{"formula": "AgSn", "sg": "I4/m", "case": "(101) surface, 8.9 Å film", "xc": "DFT-HSE06", "WF [eV]": 4.28}
{"formula": "WCuBa2O6", "sg": "I4/mmm", "case": "neutral O-site vacancy (V_{O}) (6-fold site), simulation box of 30 atoms", "xc": "HISS", "remark": "doubtful", "calculated maximum bandgap in the neighbourhood of the Fermi energy [eV]": 1.931}
{"formula": "SnZrSSe3", "sg": "Pmn21", "case": "two-dimensional (2D) nanosheet, 1L nanosheet", "xc": "rev-vdW-DF2", "WF [eV]": 6.06}
{"formula": "Ni4ScMg", "sg": "F-43m", "case": "neutral Sc on the Ni site (Sc_{Ni}), relative to the pure elements, supercell of 24 atoms", "xc": "DFT (LDA)", "remark": "doubtful: it includes the strain energy of another functional's geometry", "ΔEf [eV]": 0.53}